First-principles data

LDA run on CsRe2P2 (cesium rhenium phosphide) [I4/mmm] finished: volume = 21 Å³/atom